DFT results

Sc₃MoN₄ (#13), v_{Sc}⁰ center (site 2 of 3), supercell size: 32 atoms by r2SCAN+SOC => DOS within ~0.4 eV of EF 0.207 states/eV per atom
La₂CuSi (#160), v_{Si}⁰ center, supercell size: 32 atoms by HSE06 => DOS within ~0.4 eV of EF 0.696 states/eV per atom